First-principles data

B3LYP-D4/C-PCM predicts that the fourth transition state in the aqueous cleavage of the Si-N bond of SiF3-NHSiH3 (a cluster model of silicon nitride) by water (helped by NH3) (3 further explicit waters, etchant at 1 mol/L, associative path; at this point: H transfer) has a Si(central)–N(leaving) bond length of 1.987 angstrom and an imaginary-mode frequency νi (magnitude) of 735 cm^-1.
B3LYP-D4/C-PCM gives the transition state in the aqueous cleavage of the Si-N bond of Si(NH2)3-NH2 (a cluster model of silicon nitride) by HCl (3 further explicit waters, etchant at 1 mol/L, its parts already together, direct path with no adduct; at this point: Si-Cl forms and Si-N breaks) a Si(central)–N(leaving) bond length of 2.799 angstrom, an imaginary-mode frequency νi (magnitude) of 112 cm^-1, an interatomic distance r(Si-Cl) for the developing bond of 2.162 angstrom and an attack angle relative to the bond to the leaving group of 171 degrees.
B3LYP-D4/C-PCM predicts that the third intermediate in the aqueous cleavage of the Si-N bond of Si(NH2)F2-NHSiH3 (a cluster model of silicon nitride) by HF (3 further explicit waters, etchant at 1 mol/L, associative path; at this point: adduct) has a Si(central)–N(leaving) bond length of 1.943 angstrom, a new-bond length d(Si–O) of 1.734 angstrom and an entering group–reaction centre–leaving group bond angle of 92 degrees.
ωB97X-D3(BJ) predicts that the product complex of the gas-phase reaction Si(CH3)2(N(CH3)2)2 + HOSiH2OSiH2OH → Si(CH3)2(N(CH3)2)(OSiH2OSiH2OH) + HN(CH3)2 (singlet; path: proton relay through the neighboring OH; second reactant: a molecular model of a pair of neighbouring silanols; surface modeled: silica) has a d(Si–N) for the bond broken by the reaction of 4.93 angstrom, a Mayer bond order of the Si–N bond broken in the reaction of 0.00, a H-O distance (shorter bond that the reaction breaks) of 3.31 Å, a H-O Mayer bond order (shorter bond that the reaction breaks) of 0.00, a H-O distance (longer bond that the reaction breaks) of 3.60 Å and a H-O Mayer bond order (longer bond that the reaction breaks) of 0.00.